{"formula": "amorphous SiO2 with 4.1 OH per nm²", "case": "reaction O-H* + Ru(tmm)(CO)3 → O-Ru(CO)3(tmm·H)* (Ru(tmm)(CO)3 = tricarbonyl(trimethylenemethane)ruthenium), 1.45 nm² cell, gas at 10 Pa", "xc": "transition-state theory on HSE06-D3(BJ)//r2SCAN+rVV10", "remark": "r2SCAN+rVV10 missed its lab check on sticking probabilities; one patch of a glass that a learned potential made; the reference surface relaxed to a lower form; the slab has a lower form", "Arrhenius activation energy of the reaction from the adsorbed state at 250 °C [eV]": 0.94, "log10[k(250 °C)/s⁻¹] for the adsorbed precursor state reacting": 3.0, "decadic logarithm of the reverse reaction rate constant, k in s⁻¹, at 250 °C": 2.3, "log10 of the forward turnover frequency in s⁻¹ at 250 °C, neglecting the reverse reaction": -2.6}